Co at the coincidence boundary between Cu (111) and Ru (0001) (substituting on the most compressed Cu site, one solute atom per 0.72 nm², matched at 13:12 surface cells, rotated by 16.1°, Ru strained by -2.7% and -2.7%) was studied in r2SCAN (remark: not checked against measurements; an idealized interface, with no sites tried inside the Ru), where its segregation energy ΔE_seg from a bulk Cu substitutional site (negative if bound) equals 0.01 eV.